First-principles data

| Crystal | Space group | Case | Method | Result |
|---|---|---|---|---|
| La3AlPo6 | Cmc2_1, orthorhombic | - | DFT (r2SCAN) | crystallographic density Dx 7.19 g/cc; energy above the convex hull of competing phases 30 meV/atom; crystal binding energy relative to isolated atoms 4.07 eV/atom |
| PdGe2 | Fm-3m | - | DFT (r2SCAN) | atomic volume 18.1 Å³ per atom |
| Hf7C5Cl4 | P-3m1 | - | DFT (PBEsol) | crystallographic density Dx 9.42 g/cc; energy above the convex hull of competing phases 9 meV/atom; density of states at the Fermi level 0.43 per eV per atom |
| SnGeSi4 | P2/m, monoclinic | - | DFT (r2SCAN) | ΔHf 0.05 eV/atom |
| MnFeGe2(10-2) slab | P2_1, monoclinic | - | DFT (r2SCAN) | vacuum work function 4.41 eV |
| LaSnBi | Cmcm, orthorhombic | - | DFT (r2SCAN) | shear modulus μ 33 GPa; elastic modulus 83 GPa |
| Sc2Mg2O | Fd-3m, cubic | - | r2SCAN+rVV10 | atomic volume 20.7 Å³ per atom |
| KNbTe2 | P6_3/mmc, hexagonal | - | r2SCAN+rVV10 | shear modulus μ 32 GPa; elastic modulus 79 GPa |
| ZnTe | F-43m, cubic | temperature: 300, mass of: Zn, mass: 9.0 | Boltzmann equation in r2SCAN, with Zn's mass set to 9 | off-diagonal share of the phonon thermal conductivity at 300 K from r2SCAN Boltzmann transport with one atomic species assigned a different mass 0.67 %; Γ_4ph/Γ_total of heat-carrying phonons at 300 K (r2SCAN, BTE, mass of one element changed) 13.8 %; mean free path above which phonons carry half of the heat at 300 K (Boltzmann transport equation, r²SCAN, altered mass for one element) 454.5 nm; κph,a (300 K, r2SCAN BTE, modified mass for one atomic species) 35.73 W/m-K; κL along b at 300 K (r2SCAN, phonon BTE, modified mass for one element) 35.73 W/m-K; c-axis lattice thermal conductivity at 300 K from the Boltzmann transport equation in r2SCAN with the atomic mass of one element altered 35.73 W/m-K |
| BaAg9(010) slab | C2/m, monoclinic | - | DFT (PBEsol) | vacuum work function 4.01 eV |
| 2H-BaNiO3 | - | - | DFT (r2SCAN) | magnetic moment per atom 0.00 μB/atom |
| Mg3BeS4 | I-42m, tetragonal | - | DFT (r2SCAN) | crystallographic density Dx 2.14 g/cc; energy above the convex hull of competing phases 63 meV/atom; crystal binding energy relative to isolated atoms 4.09 eV/atom |
| Cu3Ge18O32 | Cm | - | DFT (r2SCAN) | crystallographic density Dx 6.26 g/cc; energy above the convex hull of competing phases 41 meV/atom; crystal binding energy relative to isolated atoms 4.86 eV/atom; density of states at the Fermi level 0.05 per eV per atom |
| Na3MgBiSe | Cc | - | r2SCAN+rVV10 | crystallographic density Dx 3.81 g/cc; energy above the convex hull of competing phases 82 meV/atom; crystal binding energy relative to isolated atoms 2.55 eV/atom |
| NaSr2SbS4 | Cm, monoclinic | - | r2SCAN+rVV10 | crystallographic density Dx 3.54 g/cc; energy above the convex hull of competing phases 10 meV/atom; crystal binding energy relative to isolated atoms 4.16 eV/atom |
| Ga2PSe | P6_3mc, hexagonal | - | r2SCAN, static, by perturbation theory | powder-averaged static SHG coefficient 64.94 pm/V; maximum static SHG coefficient for parallel polarizations 146.55 pm/V |